Calculated properties

Q: What does r2SCAN+rVV10 give for P21/m ZrS3(001) on R-3m Bi2Te2S(0001)?
A: The interface separation energy is 0.277 J/m^2, the shortest interatomic distance across the interface is 3.75 Å and the dipole-induced potential shift at the interface is -0.0187 eV.